## cubic CaTlO3 in Pm-3m, no. 221
r²SCAN results
Voigt-Reuss-Hill Poisson ratio ν_VRH: 0.334
isotropic aggregate VP: 5.257 km/s
speed of sound (shear waves, polycrystal): 2.624 km/s
elastic Debye temperature θD: 357.9 K